Calculated properties

When SiBrCH3 adsorbed on Si-terminated Mo5Si3(110) is calculated with optB88-vdW//rev-vdW-DF2 (remark: the same calculation in rev-vdW-DF2 missed its lab check), the energy of formation from CH4(g), SiH4(g), HBr(g) and H2(g) is -1.75 eV.
When substitutional Cd on the Ni site in nickel monoaluminide (NiAl) (space group Pm-3m, no. 221) (chemical potentials bounded by the elemental phases or spontaneous vacancy formation, competing compounds not considered) is calculated with PBEsol on r2SCAN geometries (remark: not checked against measurements), the heat of solution of bulk cadmium at the Ni-rich limit is 2.61 eV and the heat of solution of bulk cadmium at the Al-rich limit is 1.49 eV.
We ran r2SCAN meta-GGA on antipolar orthorhombic (Pbca) Hf0.5Zr0.5O2 doped with 18.8 cat.% Eu, charge-compensated by oxygen vacancies on 4.69% of the O sites (fully relaxed, single Hf13Zr13Eu6O61 SQS) (remark: not checked against measurements; the polar phase is strongly distorted; a more distorted form of the stress-free polar phase is lower; the antipolar phase is strongly distorted; a more distorted form of the stress-free antipolar phase is lower) and found that its energy difference from the polar Pca2_1 phase, E − E(Pca2_1) is -15.5 meV per formula unit.
We ran G0W0@ωB97X-D3(BJ)//ωB97X-D3(BJ) on gaseous Mo(cod)(CO)4 (name: tetracarbonyl(1,5-cyclooctadiene)molybdenum) (remark: not checked against measurements) and found that its binding energy of occupied level 1, counted from the highest, with levels of like energy grouped is 7.2 eV, its binding energy of occupied level 2, counted from the highest, with levels of like energy grouped is 7.7 eV, its binding energy of occupied level 3, counted from the highest, with levels of like energy grouped is 10.0 eV, its binding energy of occupied level 4, counted from the highest, with levels of like energy grouped is 11.9 eV, its binding energy of occupied level 5, counted from the highest, with levels of like energy grouped is 12.4 eV and its binding energy of occupied level 6, counted from the highest, with levels of like energy grouped is 12.8 eV.
We ran r2SCAN on HSE06 geometries on H in an interstitial position next to substitutional Ca on the Al site in α-aluminum oxide (space group R-3c, no. 167) (charge +2, spin 1, about C1 symmetry, nucleus: O with 4 Al at 1.88 to 2.12 Å and 1 O at 2.14 Å, 7.11 Å from the atom with the most spin) (remark: in a test radical the isotropic part was over 25% off the all-electron value) and found that its isotropic hyperfine interaction with the oxygen-17 nucleus is -36.6 MHz and its anisotropic part b of the ¹⁷O hyperfine interaction (A∥ = a_iso + 2b) is -34.6 MHz.
When C on O's site with added F near the interface of amorphous HfO2 on amorphous InGaZnO4 (0.9 Å into the amorphous InGaZnO4 from interface 1) is calculated with HSE06 hybrid DFT (remark: one site in one model), the net spin moment, q = 0 is 1 μ_B and the max. Hirshfeld spin per atom (C, q = 0) is 0.46 μ_B.
When interstitial H in amorphous In-Hf-Zn oxide (In:Hf:Zn = 3:1:2) (145-atom sample no. 6, Fermi level at the conduction band minimum, against ½H2) is calculated with HSE06 (relaxed in HSE06) (remark: a learned potential made the glass; the activation energy is too high, to judge by measurements on In-Ga-Zn oxides; corrected for the glass's own relaxation), the formation plus migration energy for long-range diffusion, from the lowest-energy site, charge state +1 is 0.48 eV.
We ran harmonic transition-state theory on optB88-vdW//rev-vdW-DF2 on the reaction HCOOH* → CHOH* + O* on Ru(0001) precovered with 1.3 COD per nm² (1.59 nm² cell, cod: 1,5-cyclooctadiene) (remark: the same calculation in rev-vdW-DF2 missed its lab check on clean surfaces' barriers) and found that its log10(kf/s⁻¹) at 200 °C is 4.8, its log10(kf/s⁻¹) at 300 °C is 6.0 and its log10(kf/s⁻¹) at 400 °C is 7.0.
We ran PBEsol ΔSCF on r2SCAN+rVV10 geometries on a Ga atom (in C2H6Ga; bonded to 2 C, and to Ge of the surface) of the adsorbed product of the step Ge-H* + GaMe3 → Ge-GaMe2* + CH4 on Ge(100)-(2×1), with one H on each dimer atom (coverage 0.78 per nm²) (remark: not checked against measurements; the product may have lower forms) and found that its Ga 2p3/2 core-level shift with respect to Ga bound to 3 C in gaseous Ga(CH3)3 is -1.47 eV.
When the recoil ejection of HfCl3 from the surface of amorphous HfO2 with 6.7 OH per nm², then modified (added HCl: 5.0 per nm²) (kick along the outward normal to the group HfCl3 as a whole with ligands that it shared with its neighbours, which has 4 Hf-O and 1 Cl-Hf bonds to the surface and whose Hf lies 1.85 Å below the highest atom, 1.19 nm² cell at 0 K) is calculated with r2SCAN molecular dynamics (remark: not checked against measurements; a learned potential made the glass), the estimated residual outward kinetic energy of HfCl3(OH) after escape, for a recoil energy of 8.602 eV is 0.42 eV, the estimated residual outward kinetic energy of HfCl3(OH) after escape, for a recoil energy of 9.075 eV is 0.93 eV, the estimated residual outward kinetic energy of HfCl3(OH) after escape, for a recoil energy of 11.95 eV is 3.29 eV and the estimated residual outward kinetic energy of HfCl3(OH) after escape, for a recoil energy of 19.91 eV is 10.79 eV.
When an O atom (neighbours Zn at 1.94 Å (which has 4 O), In at 2.09 Å (5 O), In at 2.10 Å (5 O)) in amorphous indium gallium zinc oxide with an atomic ratio of In:Ga:Zn = 3:2:1 (melt-quench model no. 2, without defects, 1 eV smearing, energy calibration from the experimental ZnO peak position) is calculated with r2SCAN with half a core hole (remark: not checked against measurements; a learned potential made the glass), the peak absorption cross section at the oxygen K edge (1st peak out of 4) is 1.02 Mb, the O K-edge absorption cross section at the 2nd of 4 peaks is 0.81 Mb, the maximum cross-section of the 3rd of 4 peaks in the O K-edge absorption spectrum is 0.71 Mb and the O K-edge NEXAFS peak height (absolute cross section, 4th of 4 peaks) is 0.43 Mb.
When an O atom (bonded to 1 In and 2 Zn at 1.93 to 2.05 Å) in a-In-Zn-O (cation ratio In:Zn = 1:1) (quenched sample no. 6, free of defects) is calculated with r2SCAN meta-GGA (remark: such values missed their lab check; a learned potential made the glass), the electric quadrupole coupling constant C_Q of the O-17 nucleus is -2.08 MHz and the electric field gradient asymmetry parameter is 0.53.
When the aqueous conversion of [Hf(C2H5O2)(OH)5]²⁻ (octahedral, singlet, ligand bound by 1 alcohol O, protonated at alcohol O) to [Hf(C2H4O2)(OH)4]²⁻ (octahedral, singlet, ligand bound by 2 alcohol O) (balanced by liquid water; ligand, in any protonation state: ethylene glycol) is calculated with PBE0-D3(BJ)/SMD//B3LYP-D4 with no outer waters (remark: not checked against measurements), the ΔG° at 25 °C is -4.2 kJ mol⁻¹.
When the cleavage of the Si-N bond in SiF3-N(SiH3)2 (a Si3N4 model cluster) by aqueous F⁻ (explicit solvation by 2 further H2O, 1 mol dm⁻³ etchant, by an associative mechanism) is calculated with LC-ωPBE-D3(BJ)/SMD//B3LYP-D4 (remark: this method missed its lab check; ωB97M-V's Si-N barriers are far below those from measured etch rates), the Gibbs free energy barrier at 25 °C (largest rise from the reactants or any preceding minimum) is 50.3 kJ mol⁻¹ and the base-10 logarithm of the per-bond Eyring rate in s⁻¹ at 25 °C and an etchant concentration of 1 mol L⁻¹ is 4.0.
When Si3H8 on the Si-terminated CoSi2(111) surface bearing 0.7 1,4-diisopropyl-1,4-diazabutadiene ligands per nm² (1.49 nm² cell, iPr-dad: 1,4-diisopropyl-1,4-diazabutadiene) is calculated with rev-vdW-DF2, the Bader net charge Q_ads is -0.09 e, the adsorption-induced work function shift Δφ is 0.17 eV and the highest harmonic wavenumber of the adsorbate is 2144 cm-1.
We ran r2SCAN meta-GGA on CuYP2S6 (monolayer, CuInP2S6-type) (up-polarized, optimized from a polar initial structure) (remark: not checked against measurements; another form is lower than the polar one) and found that its E_VBM − E_vac (top side) is -6.199 eV and its E_CBM w.r.t. the vacuum above the top surface is -3.873 eV.
We ran DFT (PBEsol) on an NbOI2-type monolayer of TiOI2 (relaxed from a polar start) (remark: not checked against measurements; rough, as the gap is nearly or fully closed) and found that its E_VBM − E_vac (top side) is -5.171 eV and its E_CBM w.r.t. the vacuum above the top surface is -5.085 eV.
We ran rev-vdW-DF2 on an ordered monolayer of the thiol C6H6S (R-SH → RS* + H*, R = phenyl, H* on a surface anion) on bare (110) surface of RuO2 (coverage 3.4 molecules nm⁻², 2 per surface cell) (remark: this kind of calculation missed its lab check; r2SCAN+rVV10's magnetism here may be an artefact; such changes were mostly too negative; without spin, though the layer may be magnetic) and found that its coating-induced work function change is -1.27 eV.
When substitutional Ti on the Zr site next to substitutional Mg on the Zr site in monoclinic zirconium dioxide (global-minimum configuration found for each charge state) is calculated with DD-r2SCAN (remark: the pair may not be bound; not checked against measurements), the relaxation volume in charge state -3 with the Fermi level at the valence band maximum is 2.0 Å³ and the Ω_rel for q = -3 with EF at the conduction-band minimum is 1.1 Å³.
When an In atom (bonded to 6 O at 2.08 to 2.35 Å) in a-In-Zn-O (cation ratio In:Zn = 2:1) (quenched sample no. 8, free of defects) is calculated with r2SCAN meta-GGA (remark: such values missed their lab check, which had only other elements; a learned potential made the glass), the ¹¹⁵In quadrupole coupling C_Q (eQV_zz/h) is -89 MHz and the electric field gradient asymmetry parameter is 0.34.
We ran RPBE on r2SCAN geometries on vacancy-mediated Os diffusion in zirconium mononitride (ZrN) (space group Fm-3m, no. 225) (substitutional on the Zr site, paired with V_Zr) (remark: not checked against measurements; a structure wasn't relaxed in its final electronic state) and found that its impurity–vacancy binding energy (positive if attractive) is 0.37 eV.
When a Ga atom (bonded to 5 O; to 4 O without the defect; 3.11 Å from the defect) at interstitial H (charge -1; as a hydroxyl; nearest metals Ga at 2.3 Å, Ga at 2.3 Å, Zn at 2.8 Å, Zn at 3.0 Å and In at 3.0 Å) in amorphous In-Ga-Zn oxide (In:Ga:Zn = 1:2:1) is calculated with r2SCAN meta-GGA (remark: such values missed their lab check; a learned potential made the glass; metals trap two of the electrons, and in HSE06 such forms are almost never as stable as charge +1; includes a lasting rearrangement of the glass), the quadrupole interaction constant C_Q of the ⁷¹Ga nucleus is -20.0 MHz and the electric field gradient asymmetry parameter is 0.83.
When Ru on Al's site in Al7BN8 (space group Cm) (an ordered alloy, on the 4b site with 4 N neighbours at a mean 1.90 Å) is calculated with r2SCAN with HSE06 band edges (remark: less sure for a partly filled d or f shell; an unsure finite-size correction; the host's gap may be too narrow), the transition level ε(+3/+2) measured from the VBM is 0.80 eV, the transition level ε(+3/+2) measured down from the CBM is 4.28 eV, the transition level ε(-2/-3) measured from the VBM is 4.40 eV and the transition level ε(-2/-3) measured down from the CBM is 0.68 eV.
When Nb on Al's site in RuAl (space group Pm-3m) (rich limits set by the pure elements or spontaneous vacancies, ignoring other compounds) is calculated with RPBE on r2SCAN geometries (remark: not checked against measurements), the heat of solution of bulk niobium at the Ru-rich limit is -1.42 eV and the heat of solution of bulk niobium at the Al-rich limit is -0.15 eV.
When the reaction ScCp3* → Sc(cyclo[CCHCHCHCH])Cp2* + H* on Al/Sc-terminated Al3Sc(111) precovered with 3.4 C2H5 per nm² (2.03 nm² of surface per periodic cell) is calculated with r2SCAN+rVV10//rev-vdW-DF2 (remark: the same calculation in rev-vdW-DF2 missed its lab check on clean surfaces' barriers; the layer rearranges into a higher form than its reference, and a lower one may exist; the surface itself rearranges), the ETS − EIS, with the adsorbed reactant as initial state is 0.93 eV.
When O interstitial near the interface of SiO2 and Si0.75Ge0.25(001) strained to Si (1.8 Å into the Si0.75Ge0.25 from interface 1, bonded to 2 Si at charge 0, bonded to 2 Si at charge -2, Fermi level at the VBM of Si0.75Ge0.25, against O2 molecules) is calculated with HISS (remark: one site in one model; its depth differs with its charge; not checked against measurements), the formation energy for a defect charge of -2 is 1.65 eV.
When the pre-reactive complex for the oxidative addition reaction RuCl2(CO)2 + SiH2Cl2 → Ru(SiH2Cl)Cl3(CO)2 in the gas phase (calculated as a singlet) is calculated with r2SCAN-D4//ωB97X-D3(BJ) (remark: not checked against measurements), the enthalpy at 298 K with respect to the infinitely separated reactants is -51.4 kJ mol⁻¹.
When a Zn atom (bonded to 4 O; 2.91 Å from the defect) at an O vacancy holding two H (charge +2; as one H on metal and a hydroxyl; the missing O was bonded to 3 In and 1 Zn; nearest metals Zn at 1.7 Å, In at 2.0 Å, In at 2.6 Å, In at 3.0 Å and In at 3.6 Å) in a-In-Zn-O (cation ratio In:Zn = 1:3) is calculated with HSE06 on r2SCAN geometries (remark: such values missed their lab check; a learned potential made the glass), the zinc-67 quadrupolar coupling C_Q is -13.0 MHz.
When an O atom (bonded to 2 Ga and 1 Zn; 4.00 Å from the defect) at interstitial H (charge -1; as H on metal; nearest metals Zn at 1.6 Å, Ga at 1.9 Å, Ga at 2.7 Å, Zn at 2.7 Å and Zn at 3.6 Å) in amorphous indium gallium zinc oxide with an atomic ratio of In:Ga:Zn = 1:3:2 is calculated with r2SCAN meta-GGA (remark: such values missed their lab check; a learned potential made the glass; usually not the lowest form at this charge), the electric quadrupole coupling constant C_Q of the O-17 nucleus is 5.97 MHz and the electric field gradient asymmetry parameter is 0.42.
When the aqueous-phase hydrolysis of the Sn-O linkage by water in the SnF3-OSn(OH)3 cluster representing SnO2 (hydrolytic cleavage in neat water with 3 additional explicit waters) is calculated with LC-ωPBE-D3(BJ)/SMD//B3LYP-D4 (remark: this method missed its lab check; the metal has fewer neighbors than in many solids, so may react far more easily than its film; the metal may hold too few waters; ωB97M-V's barriers on metals are below measured ones; forms with a further bridge, which can be much lower, were left out), the Gibbs free energy barrier at 25 °C (largest rise from the reactants or any preceding minimum) is 68.3 kJ mol⁻¹ and the log10 of the Eyring rate constant per bond (s⁻¹) in pure water at 25 °C is 0.8.
When the reaction Si-CH3 + H2S → Si-SH + CH4 of one molecule with one Si-CH3 bond in organosilicate glass (SiCOH) with one methyl group to three Si (modelled as Si30C10O55H30) (at one 1.84 Å bond picked as typical, with the attacked Si bonded to 3 O and 1 C, and the leaving C to 3 H and 1 Si at angles of 107°, 113° and 114° to the bond) is calculated with rev-vdW-DF2 on r2SCAN+rVV10 geometries (remark: the same calculation in r2SCAN+rVV10 missed its lab check on reaction energies; the glass is a bond-switching model), the reaction energy ΔE (from the isolated molecule and bare glass, byproduct released as gas, negative if favorable) is -0.57 eV.
We ran r2SCAN meta-GGA on an O atom (bonded to 2 In, 1 Ga and 1 Zn; 2.98 Å from the defect) at interstitial H (charge -1; as H on metal; nearest metals Zn at 1.7 Å, Zn at 1.8 Å, In at 3.0 Å, Ga at 3.0 Å and In at 3.2 Å) in amorphous indium gallium zinc oxide with an atomic ratio of In:Ga:Zn = 2:1:2 (remark: such values missed their lab check; a learned potential made the glass; usually not the lowest form at this charge) and found that its electric quadrupole coupling constant C_Q of the O-17 nucleus is 2.71 MHz and its electric field gradient asymmetry parameter is 0.89.